DFT results

1. InGaZnO4 in a low-density amorphous state at 5.53 g/cm³, O atom (bonded to 2 In and 1 Zn; 2.79 Å from the defect) at interstitial H (charge -1; as H on metal; nearest metals Ga at 1.7 Å, Zn at 1.8 Å, Zn at 2.1 Å, Zn at 3.3 Å and Ga at 3.7 Å): r²SCAN (remark: not checked against measurements; a learned potential made the glass; usually not the lowest form at this charge; includes a lasting rearrangement of the glass; without the cell's charged background, about 0.2 eV higher per unit of positive charge; with the core hole its sign may differ) O 1s binding energy shift in the initial-state approximation, relative to the O mean in the pristine film -0.40 eV, O 1s binding energy shift without final-state effects, relative to the same atom in the absence of the defect -0.27 eV
2. a-In–Ga–Zn–O with cation ratio In:Ga:Zn = 2:1:3, O atom (bonded to 1 Ga and 3 Zn; 3.02 Å from the defect) at an O vacancy holding two H (charge +2; as one H on metal and a hydroxyl; the missing O was bonded to 1 In and 2 Zn; nearest metals Zn at 1.9 Å, In at 2.2 Å, Zn at 2.4 Å, In at 3.1 Å and Zn at 3.6 Å): r²SCAN (remark: not checked against measurements; a learned potential made the glass; without the cell's charged background, about 0.2 eV higher per unit of positive charge; with the core hole its sign may differ) O 1s binding energy shift in the initial-state approximation, relative to the O mean in the pristine film 0.32 eV, O 1s binding energy shift without final-state effects, relative to the same atom in the absence of the defect 0.43 eV
3. amorphous In-Ga-Zn oxide (In:Ga:Zn = 4:1:1), O atom (bonded to 4 In; 3.39 Å from the defect) at an O vacancy holding one H (charge +1; as H on metal; the missing O was bonded to 1 In and 2 Ga; nearest metals Ga at 1.8 Å, In at 2.3 Å, Ga at 2.7 Å, In at 3.6 Å and In at 3.6 Å): r²SCAN (remark: not checked against measurements; a learned potential made the glass; without the cell's charged background, about 0.2 eV higher per unit of positive charge; with the core hole its sign may differ) O 1s binding energy shift in the initial-state approximation, relative to the O mean in the pristine film 0.24 eV, O 1s binding energy shift without final-state effects, relative to the same atom in the absence of the defect 0.06 eV
4. a-In–Ga–Zn–O with cation ratio In:Ga:Zn = 1:2:1, O atom (of a hydroxyl; neighbours Zn at 2.02 Å (which has 5 O), Zn at 2.19 Å (4 O), In at 2.21 Å (5 O); H at 0.978 Å; 0.98 Å from the defect) at interstitial H (charge +1; as a hydroxyl; nearest metals Zn at 2.3 Å, Ga at 2.5 Å, In at 2.7 Å, Zn at 2.8 Å and Ga at 3.0 Å): r²SCAN (remark: not checked against measurements; a learned potential made the glass; includes a lasting rearrangement of the glass; without the cell's charged background, about 0.2 eV higher per unit of positive charge; with the core hole its sign may differ) O 1s binding energy shift in the initial-state approximation, relative to the O mean in the pristine film 0.62 eV, O 1s binding energy shift without final-state effects, relative to the same atom in the absence of the defect 0.67 eV
5. amorphous In-Ga-Zn oxide (In:Ga:Zn = 2:1:2), O atom (bonded to 2 In and 1 Zn; 2.79 Å from the defect) at an O vacancy holding one H (charge -1; as H on metal; the missing O was bonded to 1 In, 1 Ga and 1 Zn; nearest metals Ga at 1.9 Å, Zn at 1.9 Å, In at 2.2 Å, In at 3.5 Å and Ga at 3.5 Å): r²SCAN (remark: not checked against measurements; a learned potential made the glass; it may ionize in a larger cell; metals trap two of the electrons, and in HSE06 such forms are almost never as stable as charge +1; without the cell's charged background, about 0.2 eV higher per unit of positive charge; with the core hole its sign may differ) O 1s binding energy shift in the initial-state approximation, relative to the O mean in the pristine film -0.73 eV, O 1s binding energy shift without final-state effects, relative to the same atom in the absence of the defect 0.17 eV
6. amorphous In-Ga-Zn oxide (In:Ga:Zn = 2:1:1), O atom (bonded to 3 In and 1 Ga; 3.69 Å from the defect) at interstitial H (charge +1; as a hydroxyl; nearest metals Ga at 2.5 Å, In at 2.7 Å, In at 3.0 Å, In at 3.3 Å and Zn at 3.5 Å): r²SCAN (remark: not checked against measurements; a learned potential made the glass; without the cell's charged background, about 0.2 eV higher per unit of positive charge; with the core hole its sign may differ) O 1s binding energy shift in the initial-state approximation, relative to the O mean in the pristine film 0.26 eV, O 1s binding energy shift without final-state effects, relative to the same atom in the absence of the defect 0.06 eV
7. a-In-Ga-O (cation ratio In:Ga = 1:1), O atom (bonded to 3 Ga; 3.09 Å from the defect) at an O vacancy (charge 0; the missing O was bonded to 2 In and 1 Ga; nearest metals Ga at 1.7 Å, In at 1.9 Å, In at 2.0 Å, Ga at 3.7 Å and In at 3.7 Å): r²SCAN (remark: not checked against measurements; a learned potential made the glass; the structure isn't a minimum in HSE06; with the core hole its sign may differ) O 1s binding energy shift in the initial-state approximation, relative to the O mean in the pristine film 0.12 eV, O 1s binding energy shift without final-state effects, relative to the same atom in the absence of the defect -0.04 eV
8. a-In–Ga–Zn–O with cation ratio In:Ga:Zn = 1:1:2, O atom (bonded to 2 In and 2 Zn; 3.13 Å from the defect) at an O vacancy holding one H (charge -1; as H on metal; the missing O was bonded to 3 In and 1 Zn; nearest metals Zn at 1.9 Å, In at 2.2 Å, In at 2.6 Å, In at 3.1 Å and Zn at 3.7 Å): r²SCAN (remark: not checked against measurements; a learned potential made the glass; metals trap two of the electrons, and in HSE06 such forms are almost never as stable as charge +1; includes a lasting rearrangement of the glass; without the cell's charged background, about 0.2 eV higher per unit of positive charge; with the core hole its sign may differ) O 1s binding energy shift in the initial-state approximation, relative to the O mean in the pristine film -0.06 eV, O 1s binding energy shift without final-state effects, relative to the same atom in the absence of the defect -0.03 eV
9. Ga2O3 in the amorphous state, O atom (bonded to 3 Ga; 3.06 Å from the defect) at interstitial H (charge -1; as a hydroxyl; nearest metals Ga at 2.4 Å, Ga at 2.4 Å, Ga at 2.8 Å, Ga at 3.2 Å and Ga at 3.4 Å): r²SCAN (remark: not checked against measurements; a learned potential made the glass; metals trap two of the electrons, and in HSE06 such forms are almost never as stable as charge +1; includes a lasting rearrangement of the glass; without the cell's charged background, about 0.2 eV higher per unit of positive charge; with the core hole its sign may differ) O 1s binding energy shift in the initial-state approximation, relative to the O mean in the pristine film -0.48 eV, O 1s binding energy shift without final-state effects, relative to the same atom in the absence of the defect -0.29 eV
10. amorphous In-Ga-Zn oxide (In:Ga:Zn = 1:4:1), O atom (bonded to 1 In and 2 Ga; 3.43 Å from the defect) at an O vacancy holding two H (charge +2; as one H on metal and a hydroxyl; the missing O was bonded to 3 Ga; nearest metals Ga at 1.8 Å, Ga at 2.4 Å, Ga at 2.8 Å, Ga at 2.9 Å and Ga at 3.1 Å): r²SCAN (remark: not checked against measurements; a learned potential made the glass; without the cell's charged background, about 0.2 eV higher per unit of positive charge; with the core hole its sign may differ) O 1s binding energy shift in the initial-state approximation, relative to the O mean in the pristine film -0.13 eV, O 1s binding energy shift without final-state effects, relative to the same atom in the absence of the defect 0.11 eV
11. a-In-Zn-O (cation ratio In:Zn = 2:1), O atom (bonded to 4 In; 2.68 Å from the defect) at an O vacancy holding two H (charge +2; as one H on metal and a hydroxyl; the missing O was bonded to 4 In; nearest metals In at 2.1 Å, In at 2.2 Å, In at 2.7 Å, In at 3.1 Å and In at 3.5 Å): r²SCAN (remark: not checked against measurements; a learned potential made the glass; without the cell's charged background, about 0.2 eV higher per unit of positive charge; with the core hole its sign may differ) O 1s binding energy shift in the initial-state approximation, relative to the O mean in the pristine film 0.07 eV, O 1s binding energy shift without final-state effects, relative to the same atom in the absence of the defect 0.23 eV
12. a-In-Zn-O (cation ratio In:Zn = 1:3), O atom (bonded to 1 In and 3 Zn; 3.09 Å from the defect) at interstitial H (charge -1; as H on metal; nearest metals Zn at 1.6 Å, Zn at 1.9 Å, In at 2.7 Å, Zn at 2.9 Å and Zn at 2.9 Å): r²SCAN (remark: not checked against measurements; a learned potential made the glass; usually not the lowest form at this charge; includes a lasting rearrangement of the glass; without the cell's charged background, about 0.2 eV higher per unit of positive charge; with the core hole its sign may differ) O 1s binding energy shift in the initial-state approximation, relative to the O mean in the pristine film 0.21 eV, O 1s binding energy shift without final-state effects, relative to the same atom in the absence of the defect 0.11 eV